With r2SCAN meta-GGA, we obtain for GeNb2V3 in R-3m an interband ε2 (0.5 eV) of 122, an interband ε2 (0.75 eV) of 61, an interband ε2 (1 eV) of 34, an interband ε2 (1.25 eV) of 38, an interband ε2 (1.5 eV) of 32 and an interband ε2 (2 eV) of 34.